Computed values

Task: estimate the Meep, on r2SCAN result for W4NiOs5 (Amm2, orthorhombic).
Answer: extinction ratio of the wire grid at 365 nm 43.2 dB and WGP transmission T (λ = 365 nm) 63 %

Task: estimate the a model fitted to full electron-phonon transport (PBEsol, on bands fitted to HSE06's) result for alpha-AgGaO2 (carriers: electrons).
Answer: highest direction-averaged electron power factor (PF), modelled by a fit to full matrix elements 7.4 μW/(cm K²)

Q: What does strained cells' stresses (r2SCAN+rVV10) give for Mg7Sn2Sb2 (R-3m, rhombohedral) (temperature: 300, bands: hse06, carriers: electrons, doping: 19)?
A: The longitudinal elastic modulus (AMSET input) is 79 GPa.

Q: What does r²SCAN give for K8BaMg16Ga6F48 (1 0 0) (Fm-3m, cubic)?
A: The surface formation energy is 0.49 J m-2.

Task: estimate the r2SCAN's bands fitted to HSE06's (with spin-orbit coupling) result for LaAgSe2 (P-421m, tetragonal).
Answer: energy gap E_g of the band structure used, at the HSE06+SOC level 1.90 eV

Task: estimate the r²SCAN result for ordered MgCuSn0.75Ge0.25 (P-43m, cubic).
Answer: minimum plasma frequency over polarization directions 6.57 eV, plasma frequency anisotropy ω_p,mid/ω_p,max along the principal axes 1, flat-surface solar absorptance 31 %, visible light transmittance of a film 10 nm thick 73 %, −ε_1/ε_2 at 633 nm 1.49 and reflectance R at λ = 633 nm 61 %

Q: What does DD-RSH-CAM with spin-orbit coupling give for Ga8Sn3Te17 (P4, tetragonal)?
A: The computed E_gap is 1.34 eV.

Q: What does r²SCAN give for Ca2CoMnN2 (1 1 2) (P42/mnm, tetragonal)?
A: The surface formation energy is 1.10 J m-2.

Q: What does r2SCAN+rVV10 give for Cs4CdPdTe4 (0 1 0) (Ibam, orthorhombic)?
A: The E_vac − E_VBM is 2.96 eV.

Q: What does r²SCAN give for MnZn3 (0001) (P63/mmc, hexagonal)?
A: The work function is 4.38 eV.

Q: What does r²SCAN give for Sr2ZrNbO6 (P21/c, monoclinic)?
A: The transport spin polarization (negative if minority spins dominate) is 0.00 %, the minimum plasma frequency over all directions is 1.97 eV, the highest Drude plasma frequency along any direction is 2.71 eV, the ρλ product is 30.2 10⁻¹⁶ Ω m², the ρ × λ (best axis) is 24.9 10⁻¹⁶ Ω m² and the resistivity times electron mean free path along the axis where the product is largest is 43.3 10⁻¹⁶ Ω m².

Q: What does r2SCAN+rVV10 give for Sr2ZnTaO6 (I4/m, tetragonal)?
A: The magnetic moment per atom is 0.10 Bohr magnetons per atom.

Q: What does HSE give for Al4Ge3O12 (C2/m) (temperature: 300)?
A: The lattice thermal conductivity along the most conductive direction at 300 K from the Boltzmann transport equation with HSE06 is 36.41 W/mK, the orientation-averaged phonon thermal conductivity at 300 K excluding phonon-isotope scattering (BTE with the HSE06 hybrid functional) is 23.44 W/mK, the proportion of heat-carrying phonon scattering due to 4-phonon interactions at 300 K (Peierls-Boltzmann equation, HSE06 hybrid functional) is 2.3 %, the κ-weighted median phonon MFP (HSE06, BTE, 300 K) is 59.5 nm, the lattice thermal conductivity along the a axis at 300 K from the Boltzmann transport equation with HSE06 is 16.84 W/mK and the HSE06 phonon thermal conductivity in the b direction at 300 K from Boltzmann transport theory is 36.41 W/mK.

Q: What does r2SCAN, averaged at 300 K, over all directions give for LuBr3 (R-3c, rhombohedral)?
A: The avg. m_h* is 1.26 m_0.

Q: What does HSEsol give for Li2Ti3Pt2AuIn3 (I-4m2, tetragonal) (remark: without LO-TO splitting)?
A: The top zone-centre optical mode is 412 1/cm.

Q: What does DD-RSH-CAM with spin-orbit coupling give for RbY2BiAl2Ti2O12 (Cm)?
A: The computed E_gap is 5.09 eV.

Q: What does r2SCAN+rVV10 give for RuSiSe (Pmn21)?
A: The D_calc is 7.04 g/cm^3, the energy relative to competing phases is 163 meV per atom and the E_coh is 5.17 eV atom⁻¹.

Q: What does r2SCAN with spin-orbit coupling give for AuSe (C2/m)?
A: The signed inversion gap at the r2SCAN level (positive if normal, negative if inverted) is 1.31 eV.

Q: What does r2SCAN+rVV10 give for BiSn2Te3 (0 4 1) (Cmcm, orthorhombic)?
A: The surface formation energy is 0.33 J m-2.

Q: What does r2SCAN+rVV10 give for Rb2BrCl5 (R-3m)?
A: The computed E_gap is 2.54 eV.

Q: What does r²SCAN give for the (001) surface of Sr3AgHClF3 (Imm2)?
A: The surface formation energy is 0.08 J m-2.

Task: estimate the r2SCAN+rVV10 result for the (11-20) surface of ZnAlAsTe (R3m).
Answer: E_vac − E_VBM 5.44 eV

Q: What does r2SCAN+rVV10 give for PtSnTe (Pca21, orthorhombic)?
A: The atomic volume is 23.1 A^3/atom.

Task: estimate the HSE result for Sr2BC3O5N3 (R3).
Answer: magnetic moment per atom 0.00 Bohr magnetons per atom